r2SCAN with HSE06 band edges predicts that the point defect H_i in BaBiBS4 (space group C2/m, #12) (defect formation energy minimized over growth conditions) has an energy of defect formation with the Fermi level at the gap centre of 0.80 eV.
HSE predicts that SrZnSbBr (space group R-3m, #166) has a theoretical monolayer energy gap of 0.74 eV.
r²SCAN gives a Mg3Hf2ZrN6(10-1) slab (space group C2/m, #12) (Mg3Hf2ZrN6 termination above Mg3Hf2ZrN6) a specific surface energy of 1.32 J/m2.
r2SCAN+rVV10 predicts that Ba2CuAu (space group R3m, #160) has a formation energy per atom of -0.37 eV/atom.
r²SCAN predicts that the (11-1) surface of CaCuP4O12 (space group C2/c) (ending in O (out of PO) over half a plane of P, 3 O, P (out of PO) and O) has a Δz of surface O (positive away from the slab center) of 0.33 Å.
r²SCAN predicts that a LaGeS3(001) slab (space group P21/c, #14) (S termination above GeS) has a mean of the two principal surface stresses (tension positive) of 0.8 N/m.
r2SCAN+rVV10 predicts that AgCuBrCl2 (space group P-1, #2) has a total magnetic moment per atom of 0.00 Bohr magnetons per atom.
r2SCAN+rVV10 gives a Rb2Se2(11-20) slab (space group P-62m, #189) (Rb termination above 2 Rb and 6 Se, from the bulk band edges) a valence band maximum below the vacuum level of 2.79 eV.
r2SCAN with HSE06 band edges gives the point defect O_i in Pb2(BO3)Br (space group P321, #150) (defect formation energy minimized over growth conditions) (remark: further charges may be stable) an energy of formation for net charge 0 with the electron chemical potential at the VBM of 2.63 eV, an energy of formation for net charge -1 with the electron chemical potential at the VBM of 3.85 eV and an energy of formation for net charge -2 with the electron chemical potential at the VBM of 5.23 eV.
r2SCAN with HSE06 band edges gives the point defect Mg_Al in BaAl2(P2O7)2 (space group P-1, #2) (remark: further charges may be stable) a number of unpaired electrons per defect of charge 0 of 1 and a number of unpaired electrons per defect of charge -1 of 0.00.
HSE predicts that the point defect H_i in BaZn2O3 (space group Immm, #71) has a charge-state transition level (-1/+1) referenced to the VBM of 2.91 eV and a charge-state transition level (-1/+1) under the CBM of 0.25 eV.
r2SCAN+rVV10 predicts that V2S9 (space group C2/c, #15) has a formation energy per atom of -0.58 eV/atom.
r2SCAN+rVV10 gives ScSeBr (space group Pmmn, #59) a shortest Sc–Br bond length of 2.66 Å and a shortest Sc–Se bond length of 2.69 Å.
HSE gives the point defect N_O in SrTeO4 (space group Pbcn, #60) (crystallographic site 8d, x/a = 0.19, y/b = 0.46, z/c = 0.57) a charge-state transition level (-1/0) referenced to the VBM of 2.23 eV and a charge-state transition level (-1/0) under the CBM of 2.09 eV.
r2SCAN+rVV10 predicts that a MoO3(010) slab (space group Cmcm, #63) (O termination above Mo) has a specific surface energy of 0.20 J/m2.
DD-RSH-CAM predicts that the point defect N_S in Cu2ZnSnS4 (space group Pmn21, #31) (site 2a: 0 0.67 0.38) (remark: further charges may be stable) has a charge-state transition level (-1/0) referenced to the VBM of 1.30 eV and a charge-state transition level (-1/0) under the CBM of 0.38 eV.